Calculated properties

[PBEsol] Mn3C2 in R-3c: net magnetic moment μ = 1.00 μB per atom
[PBEsol] PtNi2 in C2/m, (100) surface, film 3.9 angstroms in thickness: net magnetic moment μ = 0.72 μB per atom
[r²SCAN] Mn2AlSi in P4/mmm, (110) surface, 6.1 Å film: net magnetic moment μ = 1.54 μB per atom
[r²SCAN] Mn4AuC2As in P-6m2: net magnetic moment μ = 1.27 μB per atom
[AM05] CoPd3Zr2Si4 in C222: net magnetic moment μ = 0.09 μB per atom
[PBEsol] Ir5Co4 in I4/mmm (remark: not the ground state): net magnetic moment μ = 0.59 μB per atom
[r²SCAN] CoAgCu in C2/m, (001) surface, film 13.5 angstroms in thickness: net magnetic moment μ = 0.62 μB per atom
[HSE06] AgCrP2S6 in P2/c, sheet, 1 layer (remark: not the ground state): net magnetic moment μ = 0.30 μB per atom
[HSE06] MgNi3 in P63/mmc, (10-10) surface, 8.9 Å film: net magnetic moment μ = 0.51 μB per atom
[LDA] TaTiMn4Al2 in P4/mmm: net magnetic moment μ = 0.61 μB per atom
[LDA] CrSeBr in P3m1, nanosheet, 3 ML: net magnetic moment μ = 1.00 μB per atom
[HSE06] Sm2Mo2C3 in C2/m: net magnetic moment μ = 1.53 μB per atom
[PBEsol] Al2CoCu2 in Fmmm: net magnetic moment μ = 0.07 μB per atom
[r²SCAN] CrWN2 in R3m, (11-20) surface, film 7.1 angstroms in thickness (remark: not the ground state): net magnetic moment μ = 0.80 μB per atom
[HISS] PbMnBr4 in P2/m, nanosheet, 1-layer: net magnetic moment μ = 0.83 μB per atom
[r²SCAN] Zr5MnSb2 in I4/mcm, (100) surface, film 11.0 angstroms in thickness: net magnetic moment μ = 0.18 μB per atom
[HSE06] VGeO4 in I4_1md: net magnetic moment μ = 0.17 μB per atom
[LDA] Cu2MoCl6 in R-3, sheet, 1 layer: net magnetic moment μ = 0.22 μB per atom
[PBEsol] Mn2Te3 in P6_3/mcm, (10-11) surface, film 8.1 angstroms in thickness: net magnetic moment μ = 1.30 μB per atom
[MGGAC] Sc5RhIn4 in P4/mmm (remark: doubtful): net magnetic moment μ = 0.00 μB per atom
[SCAN+rVV10] CeHg3 in P6_3/mmc: net magnetic moment μ = 0.29 μB per atom
[HSE06] MnCoTe2 in P-4m2, nanosheet, 2 ML: net magnetic moment μ = 1.62 μB per atom
[HSE06] FePd2Zn in P4/mmm, (110) surface, film 3.9 angstroms in thickness: net magnetic moment μ = 0.93 μB per atom
[r²SCAN] NbVN2 in Imm2, (100) surface, 7.1 Å film: net magnetic moment μ = 0.20 μB per atom